At the LAK on r2SCAN geometries level, an H atom (of a hydroxyl; nearest O at 0.972 and 2.23 Å; its O has Zn at 1.99 Å (which has 4 O), Zn at 2.00 Å (4 O), In at 2.32 Å (4 O)) at interstitial H (charge -1; as a hydroxyl; nearest metals Zn at 2.3 Å, Zn at 2.5 Å, Zn at 2.6 Å, In at 2.7 Å and Ga at 3.3 Å) in InGaZnO$_4$ in the amorphous phase (remark: such values missed their lab check, which had only other elements; a learned potential made the glass; it may ionize in a larger cell; metals trap two of the electrons, and in HSE06 such forms are almost never as stable as charge +1) shows a nuclear quadrupole coupling constant C_Q of ²H of 0.285 MHz and an electric field gradient asymmetry parameter of 0.03.